the (001) RhIrPt surface (P4/nmm, #129) was studied in DFT-r2SCAN, where its molecular H2O adsorption energy (DFT, r2SCAN) equals -0.32 eV.

the (001) Ti2MoAu2 surface (I4/mmm, #139) was studied in DFT-r2SCAN, where its molecular H2O adsorption energy (DFT, r2SCAN) equals -0.30 eV.

the (001) Ti2AgC surface (Pmmn, #59) was studied in DFT-r2SCAN, where its molecular H2O adsorption energy (DFT, r2SCAN) equals -0.43 eV.